Computed values

L10 PdZn [P4/mmm], (100) surface, ending in half a plane of Zn over Pd | r2SCAN meta-GGA | work function 4.24 eV
HgC₄N₃H₅Cl₂ [P2₁/m], (011) surface, top layer H, then NH₂, HCl (out of HCl₂) and C₃N, from the bulk band edges | r2SCAN+rVV10 | electron affinity 3.04 eV
monoclinic HfO2 [P21/c], S on O's site next to Sr on Hf's site | HSE06 hybrid DFT | net spin moment (charge +2) 0 μB | net spin moment (charge 0) 0 μB | net spin moment (charge -2) 0 μB
Mn₂VO₃(PO₄) [Cm], (010) surface, top layer Mn, then O | r2SCAN+U | outer atoms move out from slab middle (Mn) -0.27 Å
Ir₃Se₈ [R-3], (11-20) surface, top layer half a plane of IrSe₂, then Se | r2SCAN meta-GGA | surface energy 0.77 J/m2
A15 Cr₃Ge, dilute B atom occupying a Ge lattice site (B_Ge) | r2SCAN meta-GGA | heat of solution at saturation 1.72 eV | change of volume -16.0 Å³ per solute atom
CuAlTe₂ [Pm], (001) surface, top layer Te, then CuAl | r2SCAN+rVV10 | mean surface energy 0.15 J/m² | cleavage energy 18.7 meV/Å² | mean tensile surface stress averaged over directions 0.0 N/m
BiSbS₃ [Pnma], (103) surface, top layer S (out of BiSbS), then Sb, BiS, S and S, from the bulk band edges | r2SCAN+rVV10 | electron affinity 4.09 eV
ordered ReTe₀.₅Se₀.₅S [P-1] | r2SCAN+rVV10 | computed least direct gap with spin-orbit coupling 0.81 eV
Ga0.938Fe0.062P [F-43m], random alloy | HSE06 hybrid DFT | computed band gap 1.59 eV
HfVO₄ [I4₁md], (100) surface, top layer O, then O and Hf₂V₂O₄ | r2SCAN+U | outer atoms move out from slab middle (O) -0.22 Å
HfNiCuSi2 [I-4m2], (101) surface, ending in Hf over Ni | r2SCAN meta-GGA | work function 3.52 eV